DFT results

Q: What does DFT-HSE06 give for Mn on Si's site in diamond cubic Si (Fd-3m) (charge 0, spin 3/2, about C3v symmetry, nucleus: Si with 3 Si at 2.33 to 2.34 Å and 1 Mn at 2.42 Å, 2.42 Å from the atom with the most spin) (remark: may be spin-contaminated)?
A: The site spin magnetisation (Voronoi-cell integration) is 0.001 electrons, the local s-channel spin population (PAW-sphere projection) is -0.007 electrons, the Np↑ − Np↓ in the atom's PAW sphere is -0.018 electrons and the d-orbital spin population in the atom's PAW sphere is 0.003 electrons.

Task: estimate the DFT-HSE06 result for a nitrogen-on-oxygen antisite adjacent to interstitial hydrogen in Si2N2O (Cmc2_1, No. 36) (charge +1, spin 1/2, about Cs symmetry, nucleus: Si with 4 N at 1.70 to 1.78 Å, 1.78 Å from the atom with the most spin, mean of 2 alike).
Answer: site spin magnetisation (Voronoi-cell integration) -0.014 electrons, local s-channel spin population (PAW-sphere projection) -0.003 electrons, Np↑ − Np↓ in the atom's PAW sphere -0.010 electrons and d-orbital spin population in the atom's PAW sphere -0.002 electrons

Task: estimate the PBEsol on HSE06 geometries result for a vacancy on the oxygen sublattice in zircon-type HfSiO4 (charge -1, spin 1/2, about Cs symmetry, nucleus: Hf with 7 O at 2.14 to 2.76 Å, with the most spin) (remark: this charge is never the stable one).
Answer: site spin magnetisation (Voronoi-cell integration) 0.355 electrons

Task: estimate the PBEsol on HSE06 geometries result for a vacancy of Si in zinc-blende SiGe (F-43m) (an ordered alloy, charge -1, spin 3/2, about Td symmetry, nucleus: Si with 4 Ge at 2.40 to 2.41 Å, 4.76 Å from the atom with the most spin, mean of 12 alike).
Answer: site spin magnetisation (Voronoi-cell integration) 0.002 electrons

Q: What does r2SCAN on HSE06 geometries give for a lanthanum dopant on a hafnium site in ZrHfO4 (Pc, No. 7) (polar orthorhombic phase, Hf and Zr in alternate (001) planes, charge 0, spin 1/2, about C1 symmetry, nucleus: Hf with 7 O at 2.09 to 2.20 Å, 2.13 Å from the atom with the most spin) (remark: a lower, rearranged state exists; the defect's images may have set the spin's place)?
A: The site spin magnetisation (Voronoi-cell integration) is -0.008 electrons.

Q: What does r2SCAN on HSE06 geometries give for a substitutional titanium dopant in C (Fd-3m, No. 227) (charge -1, spin 1/2, about D2d symmetry, nucleus: C with 4 C at 1.53 to 1.55 Å, 4.37 Å from the atom with the most spin, mean of 8 alike)?
A: The site spin magnetisation (Voronoi-cell integration) is 0.001 electrons.

Task: estimate the DD-PBE0 on HSE06 geometries result for a carbon dopant on a silicon site adjacent to a tin dopant on a silicon site in α-quartz SiO2 (charge +1, spin 1/2, about C1 symmetry, nucleus: Si with 4 O at 1.61 to 1.62 Å, 3.44 Å from the atom with the most spin).
Answer: site spin magnetisation (Voronoi-cell integration) 0.000 electrons

Q: What does r2SCAN on HSE06 geometries give for interstitial C in 3C-SiC (F-43m) (3C polytype, charge +1, spin 1/2, about D2 symmetry, nucleus: Si with 4 C at 1.87 to 1.90 Å, 3.08 Å from the atom with the most spin, mean of 4 alike)?
A: The site spin magnetisation (Voronoi-cell integration) is 0.001 electrons.

Task: estimate the r2SCAN on HSE06 geometries result for F on O's site in hexagonal La2O3 (P-3m1) (charge 0, spin 1/2, on the O site with 6 La at a mean 2.73 Å, about C3v symmetry, nucleus: O with 4 La at 2.33 to 2.46 Å, 2.46 Å from the atom with the most spin, mean of 3 alike) (remark: this charge is never the stable one; the defect's images may have set the spin's place).
Answer: site spin magnetisation (Voronoi-cell integration) 0.060 electrons

Q: What does DD-PBE0 on HSE06 geometries give for In on Hf's site in monoclinic HfO2 (P21/c) (charge +1, spin 1, about C1 symmetry, nucleus: Hf with 7 O at 2.04 to 2.20 Å, 2.14 Å from the atom with the most spin) (remark: a lower, rearranged state exists)?
A: The site spin magnetisation (Voronoi-cell integration) is -0.016 electrons.

Q: What does r2SCAN on HSE06 geometries give for an iron dopant on a tin site in rutile SnO2 (P4_2/mnm, No. 136) (charge 0, spin 2, about D2h symmetry, nucleus: Sn with 6 O at 2.04 to 2.08 Å, 3.7 Å from the atom with the most spin, mean of 4 alike)?
A: The site spin magnetisation (Voronoi-cell integration) is 0.003 electrons.

Q: What does PBEsol on HSE06 geometries give for a gallium–phosphorus divacancy in GaP (charge +2, spin 1, about Cs symmetry, nucleus: P with 4 Ga at 2.36 to 2.38 Å, 6.61 Å from the atom with the most spin, mean of 2 alike)?
A: The site spin magnetisation (Voronoi-cell integration) is 0.042 electrons.